DFT results

Crystal  Symmetry  System  Theory  Formation energy [eV per atom]  lab value
Sr5ZnP4  Pnma  no spin  r²SCAN  -1.2  -
SnLaBa2Te2  P-3m1, No. 164  -  r²SCAN  -1.5  -
InRu2Sb5  Pnma, No. 62  -  r2SCAN+rVV10  -0.1  -
Co2Mn6Ti3Zr  P3m1, No. 156  -  r²SCAN  -0.2  -
NiGa3O3  P-3m1  -  r²SCAN  -1.3  -
Pd3BaSi5  P21/m, No. 11  -  r²SCAN  -0.5  -
HfScSi  I4/mmm, No. 139  -  r²SCAN  -0.6  -
alpha-NbO2  I41/a  -  r²SCAN  -2.8  formation enthalpy -188.9 kcal/mol (deformed rutile, 298.15 K, third-law analysis of data at 1177-1361 K, equilibrium with Cr)
BaGeO2  P-1, No. 2  -  r²SCAN  -2.3  -
TaGaCoS5  P21/m, No. 11  -  r2SCAN+rVV10  -0.8  -
Cu4Mn3FeIn8O20  Pmm2  -  r2SCAN+U  -1.7  -
Sn2Cu2O5  P-1, No. 2  -  r2SCAN+rVV10  -1.4  -
MoNaSi2O6  P-1, No. 2  -  r²SCAN  -2.6  -
Zn2Sb2S5  Pba2, No. 32  -  r2SCAN+rVV10  -0.5  -
ReUO6  P212121, No. 19  -  r2SCAN+rVV10  -2.5  -
Pt3CaO6  Cmmm, No. 65  -  r²SCAN  -1.2  -